{"compound": "Mn5Si3-type Zr5Si3", "space_group": "P63/mcm", "system": "Pb dopant on a Si site (Pb_Si), x_Pb = 8.33%", "method": "HSE06", "density of states within about 0.4 eV of the Fermi level [states/eV per atom]": 0.386}